Simulation summary

Compound & Space group & Case & Theory & Remark & Result \\
\hline
bismuth tantalate & P-1 & 300 K & r2SCAN & - & lattice thermal conductivity 2.1 W/(m K); lattice thermal conductivity κl in the absence of isotopic disorder 2.1 W/(m K); lattice thermal conductivity κL for 100 nm grains 1.8 W/(m K); lattice contribution to the thermal diffusivity 0.85 mm²/s; isochoric volumetric heat capacity 2.42 MJ/(m³ K); heat-capacity-weighted relative anharmonic linewidth (% of phonon frequency) 4.0 \\
BaCu2F8 & C2 & - & r2SCAN & - & frequency of the highest phonon mode 690 cm-1; zone-center wavenumber νLO of the highest longitudinal mode 686 cm-1; average phonon frequency 276 cm-1; Debye temperature θD from the average phonon frequency 529 K; largest gap in the vibrational density of states (VDOS) 151 cm-1; ZPVE 51.2 meV per atom \\
zinc nitride fluoride & I-42d & - & r2SCAN & - & Kurtz–Perry effective second-harmonic generation coefficient dKP 2.27 pm/V; max. d_SHG (all polarizations parallel) 3.10 pm/V; Miller's ratio 0.049 pm/V \\
CuScHfS4 & Imma & holes & r2SCAN with spin–orbit coupling & The undoped crystal's own electrons and holes change the coefficient by 10 μV/K or more up to 10¹⁸ per cm³ at 300 K, up to 10¹⁹ at 600 K and up to 10²⁰ at 900 K, and the second set's often at heavier doping and lower temperature too. Those values, of which some even have their sign reversed, hang on the gap, and on giving electrons and holes the same relaxation time. r2SCAN usually makes a gap too narrow. HSE06 gives these bands a gap of 0.89 eV & thermoelectric power at 900 K and a carrier density of 1e+18 cm⁻³ -24 uV/K; thermoelectric power at 900 K and a carrier density of 1e+19 cm⁻³ 35 uV/K; thermoelectric power at 900 K and a carrier density of 1e+20 cm⁻³ 253 uV/K; thermoelectric power at 900 K and a carrier density of 1e+21 cm⁻³ 128 uV/K \\